First-principles data

Within PBEsol, site-exchange disorder in Pd-Al compound Pd2Al3 [#164] (long-range order parameter S = 0.75, with 1 fully ordered and 0 fully disordered) is found to have a root-mean-square displacement of the atoms from their lattice sites of 0.36 Å and a largest principal strain against the perfect crystal at equal volume (in any cell, uncertain by up to 2 points) of 0.6 %.
An O atom (bonded to 2 O, and to Ru of the surface) of intact adsorbed O3 on Ru(0001) fully covered with fcc-site H (at a coverage of 0.99/nm²) was studied in r2SCAN ΔSCF on r2SCAN+rVV10 geometries (remark: not checked against measurements; at best metastable, as a reacted form is lower; a bond of the surface opens), where its core-level O 1s binding-energy shift (relative to O bonded to 2 O in gaseous O3, after adding the adsorbate-free surface's work function) equals -9.24 eV, its initial-state part of the O 1s shift (relative to O bonded to 2 O in gaseous O3, after adding the adsorbate-free surface's work function) equals -4.06 eV and its final-state (screening) part of the O 1s shift (relative to O bonded to 2 O in gaseous O3, after adding the adsorbate-free surface's work function) equals -5.18 eV.
Within ωB97M-V//ωB97X-D3(BJ), the reaction C6HF5⁺(g) → C6F5⁺(g) + H(g) (parent molecule: pentafluorobenzene) (remark: not checked against measurements; a ground state's spin is unsure; spin-contaminated) is found to have a dissociation energy at 0 K of 5.32 eV.
Within LC-ωPBE-D3(BJ)/SMD//B3LYP-D4, the aqueous cleavage of the Si-C bond of Si(OH)2-CH2 in the ring Si(OH)2CH2(SiH2CH2)2 (a cluster model of SiC or SiCO) by F⁻ (3 further explicit waters, etchant at 1 mol/L, associative path) (remark: this method missed its lab check) is found to have a Gibbs energy barrier at 25 °C (largest rise from the reactants or any minimum reached first) of 166.9 kJ/mol and a log10 of the Eyring rate per bond in s⁻¹ (25 °C, 1 mol/L of etchant) of -16.5.
lanthanum silver silicide (LaAg2Si2) [#139] (structure optimized with r2SCAN) was studied in r2SCAN, where its product ρλ of resistivity and mean free path (constant mean free path, along a) equals 21.5 ×10⁻¹⁶ Ω m², its product ρλ of resistivity and mean free path (constant mean free path, along c) equals 18.6 ×10⁻¹⁶ Ω m² and its product ρλ of resistivity and mean free path (constant mean free path, from the conductivity's mean over directions) equals 20.5 ×10⁻¹⁶ Ω m².
Within r2SCAN+rVV10, the reaction O-H* + Ru(PhEt)(Et-chd) → O-Ru(Et-chd)(PhEt·H)* (Ru(PhEt)(Et-chd) = (1-ethyl-1,4-cyclohexadiene)(ethylbenzene)ruthenium) on hydroxylated (-111) surface of monoclinic ZrO2, with 4.5 bridging OH groups per nm² (1.33 nm² supercell) is found to have a length of the new H-C bond in the product of 1.18 Å and a length of the new Ru-O bond in the product of 2.22 Å.
copper segregated at the Mo(110)∥TiN(001) coincidence interface (interfacial solute density of one atom per 0.84 nm², 12:10 surface cells in coincidence at 26.2°, TiN side strained by -1.9% and -4.1%) was studied in r2SCAN (remark: not checked against measurements; an idealized interface, with no sites tried inside the TiN; the fracture surfaces are metastable), where its free-surface segregation energy from a substitutional site in bulk Mo (negative if bound) (solute on the Mo fracture surface) equals -2.18 eV.
Within r2SCAN, an added fluorine atom in amorphous WN (in one cell, at the most stable site, with nearby atoms W 2.04, W 2.04, N 2.32, N 2.34 Å away) (remark: a learned potential made the glass) is found to have a vibrational frequency of F in the fixed host (lowest of three modes) of 278 cm⁻¹, a vibrational frequency of F in the fixed host (middle of three modes) of 319 cm⁻¹ and a vibrational frequency of F in the fixed host (highest of three modes) of 586 cm⁻¹.
electron-impact ion-pair formation from gas-phase MoI2 giving MoI⁺ and I⁻ was studied in B2GP-PLYP-D3(BJ)//ωB97X-D3(BJ) (remark: not checked against measurements), where its thermochemical threshold energy at 0 K equals 7.51 eV.
Within r2SCAN+rVV10, a Pca2_1 Hf0.5Zr0.5O2 (011) slab in vacuum (8 cation layers) (polar c axis, layer-by-layer Hf/Zr ordering, 3 adsorbed NH3 per face per 37 Å² surface unit cell) (remark: not checked against measurements; some molecules are loosely bound and turn easily; sensitive to the arrangement of H; the k-mesh can miss a band edge) is found to have an ionisation energy (polarization's positive face) of 3.63 eV, an ionisation energy (polarization's negative face) of 4.56 eV, an electron affinity (polarization's positive face) of 0.97 eV, an electron affinity (polarization's negative face) of 1.90 eV and a calculated band gap (counting any surface states) of 2.65 eV.
Within CCSD(T)//ωB97X-D3(BJ), bond scission in a free Ni(CO)2(PH3) molecule to form Ni(CO)(PH3) and CO (remark: not checked against measurements; some of this molecule's thresholds have a large triples correction) is found to have a bond dissociation energy at 0 K of 1.51 eV.
rock salt GaN with Zn on 8.33% of the cation sites and Ti on 8.33% of the cation sites (stress-free, one quasi-random Ga40Zn4Ti4N48 cell) was studied in r2SCAN (remark: the same calculation in r2SCAN+rVV10 missed its lab check), where its energy relative to the wurtzite phase equals 771.1 meV per formula unit.
the gas-phase reaction SiCp(NMe2)3 → Si(NMe2)3 + Cp was studied in PBE0-D3(BJ), where its shortest Si-C distance to the leaving ligand in the reactant equals 1.916 Å, its longest Si-C distance to the leaving ligand in the reactant equals 3.515 Å, its total Wiberg-Mayer bond order to the leaving ligand equals 0.82, its relaxed force constant of the bond that breaks equals 220 N/m, its Bader charge on the leaving ligand in the reactant equals -0.71 e and its electronic dissociation energy to unrelaxed fragments equals 386 kJ/mol.
layered hexagonal (held flat) Al0.75Sc0.25N with Y on 16.7% of the cation sites (clamped to the wurtzite phase's (0001) plane at -1% biaxial strain, one quasi-random Al28Sc12Y8N48 cell) was studied in PBEsol (remark: not checked against measurements), where its lattice constant a equals 3.324 Å and its lattice constant c equals 4.624 Å.
The etch step F2(g) → F (on a further Si and a further Si) + F (on a further Si), with the surface's Si-Si parted (the first reaction of F2 near the Ge-Si back bond of (*Si)GeF3; once the site has reacted with 2 F2; Ge in place of the reacting Si atom) on dimer-reconstructed Si(100)-(2×1) surface with each dimer atom capped by one F (1.18 nm² surface cell) was studied in rev-vdW-DF2//r2SCAN+rVV10 (remark: not checked against measurements), where its adsorption energy before reaction (negative if bound) equals -0.10 eV and its reaction energy (from the separated reactants to the product) equals -5.42 eV.
Within HSE06-D3(BJ)//r2SCAN+rVV10, the etch step (*O)2Si(OH)2 + H2O(g) + NH3(g) → (*O)Si(OH)3 + *OH + NH3(g) (H2O breaking the Si-O back bond, with NH3 as the proton's relay; once the site has reacted with 1 H2O) on OH-terminated SiO2(101) (α-cristobalite, single silanols, 4.9 OH nm⁻²) (1.63 nm² surface cell) (remark: the saddle covers only a later part of the step) is found to have a calculated gap of the thin slab with its surface states (at the transition state) of 6.78 eV.
Within r2SCAN, O interstitial in amorphous In-Zn-O (In:Zn = 5:1) (charge -2, as an oxide ion, with O bonded to In at 2.06 Å, In at 2.10 Å, In at 2.18 Å, Zn at 2.48 Å) (remark: a learned potential made the glass) is found to have a highest harmonic wavenumber of the defect's atoms, with the host held of 622 cm-1 and a Bader charge of that O of -1.29 e.
Within ωB97M-V/SMD//B3LYP-D4, the aqueous cleavage of the Ga-N bond of Ga(OH)2(H2O)-NHGa(OH)2(H2O) (a cluster model of GaN) by NH2OH (by its O) (3 additional explicit water molecules, 1 M etchant, pathway in which the metal first binds the incoming group) (remark: this method missed its lab check; the change with temperature is unreliable; the metal has fewer neighbors than in many solids, so may react far more easily than its film; the metal may hold too few waters; ωB97M-V's barriers on metals are below measured ones; forms with a further bridge, which can be much lower, were left out) is found to have a Gibbs energy barrier at 80 °C (largest rise from the reactants or any minimum reached first) of 57.9 kJ/mol and a log10 of the Eyring rate per bond in s⁻¹ (80 °C, 1 mol/L of etchant) of 4.3.
a single water molecule incorporated molecularly or as two hydroxyl groups in amorphous InGaZnO4 with a low density of 5.24 g cm⁻³ (mean over near-void sites) was studied in DD-PBE0 (remark: a learned potential made the glass; not checked against measurements, and a related check on crystals missed), where its energy as two hydroxyls less that as the whole molecule equals -0.31 eV.
Within PBEsol on rescaled r2SCAN geometries, the bound vacancy–oxygen pair in Os (osmium) [#194] (equilibrated vacancies, P_O2 = 1 bar, provided no compound phase forms) (remark: not checked against measurements) is found to have a log10 of the solubility in O atoms per host atom (100 °C) of -37.4, a log10 of the solubility in O atoms per host atom (400 °C) of -22.8 and a log10 of the solubility in O atoms per host atom (800 °C) of -15.9.
H2_ad → 2 H_ad on Ir(111) with a preadsorbed Zn layer of 15.5 atoms nm⁻² (surface cell area 1.03 nm²) was studied in optB88-vdW//rev-vdW-DF2 (remark: the same calculation in rev-vdW-DF2 missed its lab check on clean surfaces' barriers; only an estimate, as no saddle converged), where its activation barrier from the adsorbed reactant equals 1.53 eV, its reverse activation barrier from the separately adsorbed products equals 0.61 eV and its energy of the transition state relative to the gas-phase reactant equals 1.49 eV.
rutile TiO2 with 2 Al for Ti and 1 O vacancy in 16 formula units (lowest arrangement found, (110) film clamped to the lattice of SnO2, space group P1, the ideal rutile cell's axes a ≤ b) was studied in PBEsol (remark: the same calculation in r2SCAN+rVV10 missed its lab check; the rutile cell can't hold a distortion that may lower it; for one orientation of the dopants; the cell is polar, so this may be a frozen ferroelectric's response; r2SCAN+rVV10 missed a lab check of how strain shifts anatase's soft mode; undoped rutile TiO2 comes out much too soft), where its soft-mode frequency along a equals 95 cm-1, its soft-mode frequency along b equals 95 cm-1, its soft-mode frequency along c equals 58 cm-1, its soft-mode share of the ionic permittivity along a equals 0.16, its soft-mode share of the ionic permittivity along b equals 0.10 and its soft-mode share of the ionic permittivity along c equals 0.27.
Within rev-vdW-DF2, C-O bond scission in adsorbed CO to give C* + O* on Ni/Si-terminated NiSi(111) is found to have a C-O distance in the transition state (breaking bond) of 2.00 Å, a magnitude of the transition state's imaginary frequency (rigid slab) of 298 cm-1, a net Bader charge on the adsorbate in the transition state of -2.71 e and a zero-point correction to the forward barrier of -0.04 eV.
Within PBEsol on r2SCAN+rVV10 geometries, the (010) 180° domain wall in orthorhombic Pca21 Hf0.250Zr0.750O2 (wall without reversal of the tetragonal pattern, polar layer facing polar layer, one random supercell of 216 sites) (remark: not checked against measurements) is found to have a wall energy of 319 mJ/m² and a mean barrier for the wall to move one step, held flat (with oxygen staying in its cation tetrahedron) of 26 mJ/m².
non-polar orthorhombic (Pbcn) HfO2 with Si on 3.12% of the cation sites (stress-free, one quasi-random Hf31SiO64 cell) was studied in PBEsol (remark: not checked against measurements), where its shortest edge of the pseudocubic cell equals 4.888 Å, its middle edge of the pseudocubic cell equals 5.172 Å and its longest edge of the pseudocubic cell equals 5.683 Å.
An In atom (bonded to 6 O at 2.11 to 2.36 Å) in a-InGaZnO (In:Ga:Zn = 4:2:3) (quenched structure 1, no defects) was studied in r2SCAN (remark: such values missed their lab check, which had only other elements; a learned potential made the glass), where its quadrupole coupling C_Q of ¹¹⁵In equals -211 MHz and its field-gradient asymmetry η equals 0.71.
Within ωB97M-V//ωB97X-D3(BJ), the gas-phase dissociation Pd(allyl)(OH)⁺ → Pd(OH)⁺ + allyl (remark: not checked against measurements; unsure, as CCSD(T) disagrees) is found to have a dissociation energy at 0 K of 3.23 eV.
gaseous SiF2(NHtBu) (name: (tert-butylamido)difluorosilicon) was studied in ωB97X-D3(BJ), where its Si-F distance (center to ligand) equals 1.605 Å, its Si-N distance equals 1.701 Å, its F-Si-F angle equals 107 degrees, its smallest F-Si-N angle equals 105 degrees and its largest F-Si-N angle equals 112 degrees.
Within HISS, a threefold-coordinated Ge atom with one dangling bond and three Ge neighbours, near the interface between HfO2 and Ge(001) (0.7 Å into the Ge from interface 2, the lower (001) face of Ge against HfO2, total charge +1, reaction: Ge-H + H on an anion → bare Ge + H2) (remark: one path at one site in one model; the end was held apart, and is no minimum; the H2 is bound to the site; a doubtful saddle; no saddle lies above both ends; not checked against measurements) is found to have a reverse barrier of 0.00 eV.
Within HSE06 on r2SCAN geometries, an O atom (bonded to 1 In and 2 Ga; 2.98 Å from the defect) at an O vacancy (charge +2; the missing O was bonded to 1 In and 2 Ga; nearest metals Ga at 2.0 Å, Ga at 2.1 Å, In at 2.2 Å, Ga at 3.2 Å and In at 3.2 Å) in amorphous In-Ga oxide (In:Ga = 3:1) (remark: such values missed their lab check; a learned potential made the glass; the sign means little, as η is near 1) is found to have a quadrupole coupling C_Q of ¹⁷O of 4.85 MHz.
A Zn atom (neighbours O at 1.96, 1.97 and 2.08 Å; H at 1.65 Å; nearest metal Zn at 2.87 Å; 1.65 Å from the defect) at interstitial H (charge -1; as H on metal; nearest metals Zn at 1.7 Å, In at 2.0 Å, Zn at 2.4 Å, Zn at 3.1 Å and Ga at 3.3 Å) in a-InGaZnO (In:Ga:Zn = 1:1:4) was studied in r2SCAN (remark: not checked against measurements; a learned potential made the glass; usually not the lowest form at this charge; without the cell's charged background, about 0.2 eV higher per unit of positive charge; with the core hole its sign may differ), where its initial-state Zn 1s binding-energy shift (relative to its element's mean in the defect-free film) equals 0.64 eV and its initial-state Zn 1s binding-energy shift (relative to the same atom without the defect) equals 0.54 eV.
Within r2SCAN, the threading edge (a-type) dislocation in AlN [P63mc] (Burgers vector 1/3⟨11-20⟩, line along [0001], glide plane (1-100), core structure: 4 ring, dipole array with cores 18 Å apart) (remark: the same calculation in HSE06 missed its lab check) is found to have a highest filled level above the bulk valence band (with a bulk gap of 4.91 eV) of 0.56 eV and a lowest empty level above the bulk valence band (with a bulk gap of 4.91 eV) of 4.13 eV.